Computed values

HSE06 run on orthorhombic HfO₈SiTi₂ in Cmm2 finished: computed energy gap = 3.41 eV
HSE06 run on orthorhombic GaPd₂Sc₂(100) surface in Immm, 8.5 Å thick film finished: computed energy gap = 0.00 eV
HSE06 run on rhombohedral Ge₅S₂Se₂Te in R3m finished: computed energy gap = 0.49 eV
TASK run on orthorhombic Ba₂N₃P in Cmcm finished: computed energy gap = 2.83 eV
HSE06 run on rhombohedral Cl₂CoO₈ in R3̄ finished: computed energy gap = 4.91 eV
AM05 run on tetragonal Mo₅TaW₂ in I4/mmm finished: computed energy gap = 0.00 eV
r2SCAN+D3(BJ) run on L12 TaRh3 in Pm-3m, (111) surface, 13.3 Å film finished: computed energy gap = 0.00 eV
LDA run on Sn2TeSe in P4/mmm finished: computed energy gap = 0.00 eV
HSE06 run on tetragonal Cr₄Mo₃(110) surface in I4/mmm, 10.5 Å thick film finished: computed energy gap = 0.00 eV
mBEEF run on hexagonal AuPd₆Sn in P6̄m2 finished: computed energy gap = 0.00 eV
rev-vdW-DF2 run on NbRu3Ge2 in P4/mmm, (110) surface, 4.2 Å film finished: computed energy gap = 0.00 eV
HSE06 run on monoclinic AgSe₂Y in P2/m finished: computed energy gap = 2.45 eV
rMS-RPBEl run on MoCrAs3P in Cm finished: computed energy gap = 0.00 eV
HSE06 run on Sc2PdCu2 in P4/mbm, (101) surface, 12.3 Å film finished: computed energy gap = 0.00 eV
evGW0@r2SCAN run on triclinic As₃Ga₃In₃P₂Sb in P1 finished: computed energy gap = 0.77 eV
r2SCAN+D3(BJ) run on monoclinic LiNaO₂Zn in C2/m finished: computed energy gap = 2.35 eV
HSE06 run on NbPdSi in P-62m, (10-10) surface, 14.8 Å film finished: computed energy gap = 0.00 eV
PBEsol run on orthorhombic Ga₂GeMgN₄ in Pmm2 finished: computed energy gap = 0.93 eV
HSEsol run on Mn2Rh3Ge, (010) film, about 13 Å thick (on the ordered crystal's own axes) finished: computed energy gap = 0.00 eV
HSE06 run on trigonal AgAl₆CuNi₂ in P3m1 finished: computed energy gap = 0.00 eV
PBEsol run on PdSc, film, in (110) orientation,, roughly 9 Å in thickness, outermost Sc sites occupied by Zr finished: computed energy gap = 0.00 eV
B3PW91 run on orthorhombic AgBrCl₂ILiTl₂ in Pmm2 finished: computed energy gap = 3.37 eV
GAM run on tetragonal Ir₄NiY₅(110) surface in P4/mmm, 9.4 Å thick film finished: computed energy gap = 0.00 eV
r2SCAN+SOC run on orthorhombic RhV(100) surface in Cmmm, 17.3 Å thick film finished: computed energy gap = 0.00 eV